{"formula": "Al2B4SbPAs4", "sg": "Cm", "xc": "HLE16", "electron effective mass [m_e]": 0.40}
{"formula": "triclinic silver dimolybdate (Ag2Mo2O7)", "sg": "P-1", "case": "(100) biaxial strain, ε = +2%", "xc": "HSE06", "electron effective mass [m_e]": 1.93}
{"formula": "triclinic C4H5IN2O", "sg": "P-1", "case": "pressure: 2 GPa", "xc": "rVV10", "remark": "doubtful", "electron effective mass [m_e]": 1.36}
{"formula": "hexagonal AsSeBr", "sg": "P6_3mc", "xc": "r2SCAN+D3(BJ)", "electron effective mass [m_e]": 0.44}
{"formula": "rhombohedral HgPb4SSe4", "sg": "R3m", "xc": "PBEsol", "electron effective mass [m_e]": 0.13}
{"formula": "monoclinic Ga2SSe2", "sg": "Cc", "xc": "r2SCAN", "electron effective mass [m_e]": 0.21}
{"formula": "trigonal ZnMg5Se4Te2", "sg": "P3m1", "xc": "PBEsol", "electron effective mass [m_e]": 0.17}
{"formula": "orthorhombic C5H3At2N", "sg": "Fmm2", "xc": "optB88-vdW", "electron effective mass [m_e]": 0.86}
{"formula": "triclinic C18H16N2O4", "sg": "P-1", "xc": "HSE06+D3(BJ)", "remark": "doubtful", "electron effective mass [m_e]": 2.81}
{"formula": "monoclinic K4InBrCl4", "sg": "Cm", "case": "+2.4% biaxial strain in (001), no Poisson relaxation", "xc": "AM05", "remark": "doubtful", "electron effective mass [m_e]": 0.68}
{"formula": "triclinic C22H10Cl4N2", "sg": "P-1", "xc": "optB88-vdW", "electron effective mass [m_e]": 2.70}
{"formula": "ZrMoWO8", "sg": "Cm", "case": "+0.75% uniaxial strain along [010]", "xc": "HSE06", "electron effective mass [m_e]": 0.86}
{"formula": "orthorhombic Bi2GeO5", "sg": "Cmc2_1", "case": "-3.6% uniaxial strain parallel to [010]", "xc": "PBEsol", "electron effective mass [m_e]": 0.49}
{"formula": "rhombohedral Cs3K2AgSb2", "sg": "R-3m", "xc": "HSE06", "electron effective mass [m_e]": 0.19}
{"formula": "monoclinic Ge2ZnO2Cl2", "sg": "C2/m", "xc": "LDA", "electron effective mass [m_e]": 0.65}
{"formula": "monoclinic Ca2Ti2SnO8", "sg": "C2/m", "case": "+3% uniaxial strain parallel to [001]", "xc": "r2SCAN", "remark": "doubtful", "electron effective mass [m_e]": 2.17}
{"formula": "tetragonal lutetium niobate (LuNbO4)", "sg": "I4_1/amd", "xc": "SCAN", "electron effective mass [m_e]": 1.01}
{"formula": "C8H14O4", "sg": "P1", "case": "+1% biaxial strain in the (010) plane", "xc": "rVV10", "remark": "doubtful", "electron effective mass [m_e]": 6.11}
{"formula": "monoclinic Mg2TiGeO6", "sg": "C2/m", "xc": "r2SCAN", "remark": "doubtful", "electron effective mass [m_e]": 1.29}
{"formula": "orthorhombic ordered Zn0.5Cd0.5S0.75Se0.25", "sg": "Pmm2", "xc": "TASK", "electron effective mass [m_e]": 0.20}
{"formula": "trigonal CsHgGaF6", "sg": "P312", "xc": "PBEsol", "electron effective mass [m_e]": 0.73}
{"formula": "RbTaO3", "sg": "Pm-3m", "xc": "rev-vdW-DF2", "electron effective mass [m_e]": 0.39}
{"formula": "rhombohedral ordered Mg0.4Cd0.6S0.6Se0.4", "sg": "R3m", "xc": "SOGGA", "electron effective mass [m_e]": 0.14}
{"formula": "rhombohedral Na2HgSnCl6", "sg": "R3", "xc": "PBEsol", "electron effective mass [m_e]": 0.71}